First-principles data

| crystal | symmetry | system | functional | remark | result |
|---|---|---|---|---|---|
| amorphous La2Si2O7 with one added Ag atom | - | for q = 0, averaged over cells with only the lowest-energy site of each counted | r2SCAN meta-GGA | this method missed its lab check; a learned potential made the glass | distance from Ag to its nearest atom 2.35 Å |
| intermediate of the gas-phase oxidative addition Ru(cod)(CO)2 + HCl → RuH(cod)Cl(CO)2 | - | singlet, with both the old and the new bonds; cod: 1,5-cyclooctadiene | PW6B95-D3(BJ)//ωB97X-D3(BJ) | not checked against measurements | enthalpy at 298 K relative to the separated reactants -22.6 kJ/mol |
| β-Si3N4(0001) with 6.0 NH2/nm² and 6.0 NH/nm² | - | band of the bend of NH bonded to two Si (the lower in wavenumber of 2 such; 3 modes per cell) at the reacting site before the step N-H* + HfBr4 → N-HfBr3* + HBr, in-plane cell area of 1.5 nm² | rev-vdW-DF2 | such values missed their lab check in r2SCAN+rVV10 | harmonic wavenumber (intensity-weighted mean) 784 cm-1 |
| perovskite BaTiO3 with 1 Cd for Ba in 8 formula units | - | stress-free, space group Amm2, pseudocubic axes a ≤ b ≤ c, single domain at 0 K and fixed strain | DFT (PBEsol) | the same calculation in r2SCAN+rVV10 missed its lab check; a very soft mode makes the permittivity uncertain along one axis; functionals disagree over twofold along one direction; functionals give different space groups; the cell is polar, so this may be a frozen ferroelectric's response | lowest principal static permittivity 27.6; middle principal static permittivity 64.6; highest principal static permittivity 1900 |
| sapphire (Al2O3) | - | Mg-on-Al substitution neighboring a Zn-on-Al substitution, charge +1, spin 3/2, about C1 symmetry, nucleus: O with 3 Al at 1.84 to 1.96 Å and 1 Zn at 1.93 Å, 6.58 Å from the atom with the most spin | HSE06 hybrid DFT | - | isotropic ¹⁷O hyperfine coupling a -8.81 MHz; axial ¹⁷O hyperfine coupling b (A∥ = a + 2b) -9.84 MHz; quadrupole coupling eQVzz/h of ¹⁷O -4.73 MHz; field-gradient asymmetry η 0.62; net spin on the atom (in its Voronoi cell) 0.173 electrons; net s spin on the atom (in its PAW sphere) 0.005 electrons |
| non-crystalline In2O3 | - | O atom (bonded to 3 In; 3.39 Å from the defect) at interstitial H (charge -1; as H on metal; nearest metals In at 1.7 Å, In at 2.2 Å, In at 2.6 Å, In at 2.8 Å and In at 2.9 Å) | LAK on r2SCAN geometries | such values missed their lab check; a learned potential made the glass; usually not the lowest form at this charge | quadrupole coupling C_Q of ¹⁷O 6.09 MHz |
| the gas-phase protolysis SiBr4 + PH3 → PH2SiBr3 + HBr | - | - | transition-state theory with Eckart tunneling on r2SCAN-D4//ωB97X-D3(BJ) | the same calculation in ωB97M-V missed its lab check on rates | log10 of the rate constant in cm³ molecule⁻¹ s⁻¹ (100 °C, high-pressure limit) -31.0; log10 of the rate constant in cm³ molecule⁻¹ s⁻¹ (200 °C, high-pressure limit) -27.2; log10 of the rate constant in cm³ molecule⁻¹ s⁻¹ (300 °C, high-pressure limit) -24.8; log10 of the rate constant in cm³ molecule⁻¹ s⁻¹ (400 °C, high-pressure limit) -23.0 |
| unsupported (112) nanosheet comprising 8 cationic layers of t-HfO2 (P42/nmc) | - | 3 adsorbed HCl per face per 36 Å² surface unit cell, indices based on a 3.6 × 3.6 × 5.2 Å unit cell | r2SCAN on r2SCAN+rVV10 geometries | not checked against measurements; it may have no barrier to the lower form; sensitive to the arrangement of H; only metastable | magnitude of the difference between its faces' vacuum levels 0.16 eV |
| surface obtained by adding 16.9 F atoms per nm² to pristine Si(100) with tilted dimers in p(2×2) order | - | one impact of a neutral 25 eV Ar atom, normal incidence (θ = 0°), target point 0.1 Å from the highest Si atom, passing 1.43 Å from F 0.7 Å above the top and 1.53 Å from F 0.7 Å above the top, slab held at 0 K, depth below the uppermost host atom (negative values above it) | r2SCAN molecular dynamics | one trajectory, not a mean | distance from the projectile to its nearest atom (at 1.2 fs) 3.39 Å; distance from the projectile to its nearest atom (at 7.1 fs) 2.81 Å; distance from the projectile to its nearest atom (at 13 fs) 2.29 Å; distance from the projectile to its nearest atom (at 20.4 fs) 1.77 Å; distance from the projectile to its nearest atom (at 24.6 fs) 1.57 Å; distance from the projectile to its nearest atom (at 50.2 fs) 2.52 Å |
| interfacial Pd in the Rh(111)/Al2O3(0001) coincidence interface (alpha polymorph of Al2O3, Al-terminated) | - | 1 solute per 0.75 nm², 3:1 surface unit cell match, twist angle 30°, Al2O3 strain -2.2% and -2.2% | RPBE | the same calculation in r2SCAN missed its lab check; an idealized interface, with no sites tried inside the Al2O3; the cell's two interfaces act on each other across the thin layer | Rice-Wang change in the work of separation per solute atom (negative if embrittling) (solute on the Rh fracture surface) -0.23 eV |
| bare Mo(110) | - | band of the umbrella of CH3 bonded to O (one mode per cell) at the reacting site before the step OMe* → O* + CH3* (earlier: OMe is adsorbed alone), 1.1 nm² cell | r2SCAN+rVV10 | such values missed their lab check in r2SCAN+rVV10 | harmonic wavenumber 1442 cm-1; harmonic wavenumber with D in place of H 1084 cm-1 |
| ordered In0.5Al0.5P | #115 | I-on-P substitution, optimal growth conditions for doping, I at -1.06 eV and P at -0.73 eV on a chemical-potential scale where the pure elements are 0 | r2SCAN with HSE06 band edges | the defect may not keep this charge in a larger cell; not checked against measurements | formation energy with Fermi level at valence band top (charge -1) 6.19 eV |
| gaseous InC8H18NO in the saturated vapor over solid In2(C6H12NO)2(Me)4 (C6H12NO has SMILES CC([O-])=NC(C)(C)C) | - | molecular crystal, space group P-1, hypothetical packing copied from the Al analogue | r2SCAN-D4//rev-vdW-DF2 | the same calculation in rev-vdW-DF2 missed its lab check on differences between like compounds; melting and decomposition are ignored; this method overstates metal-organics' vapor pressures, on average over tenfold | mole fraction (at the temperature where the vapor pressure is 1 Torr) 0.23 |
| amorphous In-Zn oxide (In:Zn = 5:1) | - | O atom (neighbours In at 2.11 Å (which has 5 O), In at 2.16 Å (5 O), In at 2.18 Å (6 O), In at 2.49 Å (6 O); 3.35 Å from the defect) at an O vacancy with one H 2.8 Å away (charge -1; as H on metal; the missing O was bonded to 2 In and 1 Zn; the metals nearest to the vacant site are In at 1.8 Å, Zn at 1.9 Å, In at 2.5 Å, Zn at 2.7 Å and In at 3.6 Å) | r2SCAN ΔSCF | not checked against measurements; a learned potential made the glass; it may ionize in a larger cell; metals trap two of the electrons, and in HSE06 such forms are almost never as stable as charge +1; without the cell's charged background, about 0.2 eV higher per unit of positive charge | core-level O 1s binding-energy shift (relative to its element's mean in the defect-free film) -0.19 eV |
| W at the Σ17 (410)[001] symmetric tilt grain boundary in fcc Cu | - | one solute atom per 0.79 nm² | r2SCAN meta-GGA | not checked against measurements | free-surface segregation energy from a substitutional site in bulk Cu (negative if bound) (solute left where the cleavage finds it) 0.82 eV |
| anatase O2Ti | #141 | N-on-O substitution, net magnetization 0 μB (q = +7), 1 μB (q = +6) | HSE06 hybrid DFT | it has rearranged away from the named sites; the same atoms are lower as another defect; one charge is never the lowest (negative U); an unsure charge correction | mass-weighted displacement ΔQ between the charge states (+7/+6) 4.51 amu^½ Å; largest displacement of an atom between the charge states (+7/+6) 0.60 Å |
| a-InGaO (In:Ga = 1:1) | - | O atom (bonded to 2 In and 2 Ga; 3.69 Å from the defect) at an O vacancy holding one H (charge -1; as H on metal; the missing O was bonded to 2 In and 2 Ga; nearest metals Ga at 1.9 Å, In at 2.1 Å, In at 2.2 Å, Ga at 2.3 Å and Ga at 3.6 Å) | r2SCAN meta-GGA | not checked against measurements; a learned potential made the glass; metals trap two of the electrons, and in HSE06 such forms are almost never as stable as charge +1; without the cell's charged background, about 0.2 eV higher per unit of positive charge; with the core hole its sign may differ | initial-state O 1s binding-energy shift (relative to its element's mean in the defect-free film) -0.21 eV; initial-state O 1s binding-energy shift (relative to the same atom without the defect) -0.11 eV |
| WO2Cl2 on Si-terminated tetragonal WSi2(112) at an initial Si adatom coverage of 14.5 × 10¹⁴ cm⁻² | - | in-plane cell area 1.24 nm² | RPBE//rev-vdW-DF2 | the same calculation in rev-vdW-DF2 missed its lab check on clean surfaces; the surface itself rearranges; the search may have missed a lower arrangement of the layer | adsorption energy (negative if bound) -1.10 eV |
| tetragonal KNbO3(001) film (space group P4mm) between two short-circuited LaO-terminated LaNiO3(001) electrodes | - | 17 cation planes thick, ending in NbO2, cubic perovskite LaNiO3 strained to fit the film, started as one domain, polarity named as it started, planes counted from the interface that the polarization points away from | r2SCAN+rVV10 | not checked against measurements; the film split into two opposed domains, so its polarization and field are only means | out-of-plane polar cation-anion offset in cation plane 13 -0.05 Å; out-of-plane polar cation-anion offset in cation plane 14 -0.05 Å; out-of-plane polar cation-anion offset in cation plane 15 -0.10 Å; out-of-plane polar cation-anion offset in cation plane 16 -0.09 Å; out-of-plane polar cation-anion offset in cation plane 17 -0.17 Å |
| bare Au(111) surface | - | reaction TiCl4 → TiCl3* + Cl* (dissociative adsorption), A = 1.16 nm² per surface cell | r2SCAN+rVV10 | - | zero-point correction to the activation barrier (from the adsorbed state) -0.01 eV; zero-point correction to the transition-state energy (relative to the separated reactants) -0.01 eV; zero-point correction to the adsorption energy before reaction 0.00 eV; zero-point correction to the reaction energy (from the separated reactants to the product) -0.01 eV |
| amorphous oxide with a metal composition of In:Ga:Zn = 10:1:1 | - | O atom (bonded to 3 In and 1 Zn; to 3 In without the defect; 2.79 Å from the defect) at interstitial H (charge -1; as H on metal; nearest metals In at 1.8 Å, In at 2.8 Å, Zn at 2.9 Å, Ga at 3.2 Å and In at 3.2 Å) | r2SCAN meta-GGA | such values missed their lab check; a learned potential made the glass; usually not the lowest form at this charge; includes a lasting rearrangement of the glass | quadrupole coupling C_Q of ¹⁷O 2.63 MHz; field-gradient asymmetry η 0.68 |
| elementary step Ru(acac)2(CO)2(ads) → Ru(acac)(CO)2(ads) + acac(ads) on CH3-precovered Ru(0001) (5.0 CH3/nm²) | - | 1.59 nm² cell, acac: acetylacetonate | harmonic transition-state theory on optB88-vdW//rev-vdW-DF2 | the same calculation in rev-vdW-DF2 missed its lab check on clean surfaces' barriers; may be too fast, as any rise to the separated fragments isn't counted | log10 of the forward rate constant in s⁻¹ (200 °C) -1.7; log10 of the forward rate constant in s⁻¹ (300 °C) 1.1; log10 of the forward rate constant in s⁻¹ (400 °C) 3.0 |
| Sn-doped antipolar orthorhombic Pbca ZrO2 with 6.25% of the cation sites occupied by Sn | - | +2% biaxial strain relative to the polar phase's (111) plane, lowest-energy orientation for this phase, one Zr30Sn2O64 SQS cell | r2SCAN+rVV10 | not checked against measurements | shortest edge of the pseudocubic cell 5.083 Å; middle edge of the pseudocubic cell 5.121 Å; longest edge of the pseudocubic cell 5.305 Å |
| gas-phase ligand exchange between VOCl3 and Al(C2H5)3 to form VO(C2H5)Cl2 and Al(C2H5)2Cl | - | - | transition-state theory with Eckart tunneling on ωB97M-V//ωB97X-D3(BJ) | not checked against measurements; a lower saddle may exist; one step's saddle wasn't found in DFT; overstated, as the saddle lies below the reactants | log10 of the reaction probability per collision (100 °C, high-pressure limit) -5.1; log10 of the reaction probability per collision (200 °C, high-pressure limit) -5.4; log10 of the reaction probability per collision (300 °C, high-pressure limit) -5.6; log10 of the reaction probability per collision (400 °C, high-pressure limit) -5.7 |
| amorphous oxide with a metal composition of In:Ga:Zn = 4:1:1 | - | In atom (bonded to 5 O; 3.82 Å from the defect) at an O vacancy holding one H (charge -1; as H on metal; the missing O was bonded to 3 In; nearest metals In at 2.0 Å, In at 2.1 Å, In at 2.3 Å, In at 3.1 Å and In at 3.3 Å) | HSE06 on r2SCAN geometries | such values missed their lab check, which had only other elements; a learned potential made the glass; metals trap two of the electrons, and in HSE06 such forms are almost never as stable as charge +1; includes a lasting rearrangement of the glass | quadrupole coupling C_Q of ¹¹⁵In 355 MHz |
| V_O + NH complex near the a-Al2O3/a-InGaZnO4 interface | - | in the amorphous InGaZnO4, 6.4 Å away from interface 1 | TASK | one site in one model; one charge is only metastable; the glass itself may hold the carrier; the passivant doesn't stay bonded at the defect; the defect moves or rebonds away from this site; includes a wider rearrangement of the stack; an unsure charge correction; its depth differs with its charge; the same calculation in HSE06 missed its lab check | transition level above valence band of amorphous InGaZnO4 (+6/+5) -0.22 eV; transition level above valence band of amorphous InGaZnO4 (+6/+4) -0.04 eV |
| free-standing wz-GaN(0001) (bulk space group P6_3mc, thickness of 6 cation layers) | - | NH2⁻/H⁺ adsorbed on the positive/negative polar surface, 4 of each per 2×2 supercell of area 35 Å² | r2SCAN+rVV10 | not checked against measurements | mean bond length in cation layer 1 (counted from the polarization's positive face) 1.942 Å; mean bond length in cation layer 2 (counted from the polarization's positive face) 1.950 Å; mean bond length in cation layer 3 (counted from the polarization's positive face) 1.950 Å; mean bond length in cation layer 4 (counted from the polarization's positive face) 1.950 Å; mean bond length in cation layer 5 (counted from the polarization's positive face) 1.952 Å; mean bond length in cation layer 6 (counted from the polarization's positive face) 1.939 Å |
| gas-phase metathesis of B(CH3)3 with SiH3N(CH3)2 yielding B(CH3)2(N(CH3)2) and SiH3CH3 | - | - | CCSD(T)//ωB97X-D3(BJ) | not checked against measurements | reaction enthalpy at 298 K -83.4 kJ/mol |
| amorphous In-Zn oxide (In:Zn = 1:5) | - | Zn atom (bonded to 5 O; 2.64 Å from the defect) at interstitial H (charge +1; as a hydroxyl; nearest metals Zn at 2.4 Å, Zn at 2.5 Å, Zn at 2.5 Å, Zn at 2.6 Å and Zn at 2.6 Å) | LAK on r2SCAN geometries | such values missed their lab check; a learned potential made the glass; includes a lasting rearrangement of the glass | quadrupole coupling C_Q of ⁶⁷Zn 15.9 MHz |
| Al(acac)(CH3)2* → Al(acac)(CH3)* + CH3* on Rh(100) | - | acac: acetylacetonate | r2SCAN+rVV10//rev-vdW-DF2 | the same calculation in rev-vdW-DF2 missed its lab check; the top lies below the separated reactants or products | activation barrier from the adsorbed reactant -0.02 eV; energy of the transition state relative to the gas-phase reactant -3.00 eV |
| amorphous Na2Si2O5 with one added La atom | - | q = +3, cell-to-cell mean | HSE06 on r2SCAN geometries | not checked against measurements; a learned potential made the glass; a saddle is unconfirmed; a lower path may be missing | barrier to migrate 10 Å from its lowest site 3.28 eV |
| a-InGaO (In:Ga = 1:2) | - | O atom (bonded to 2 In and 1 Ga; to 3 In and 1 Ga without the defect; 2.79 Å from the defect) at an O vacancy (charge +2; the missing O was bonded to 2 In and 1 Ga; nearest metals In at 2.1 Å, Ga at 2.2 Å, In at 2.5 Å, In at 2.9 Å and In at 3.1 Å) | LAK on r2SCAN geometries | such values missed their lab check; a learned potential made the glass; includes a lasting rearrangement of the glass | quadrupole coupling C_Q of ¹⁷O 3.55 MHz |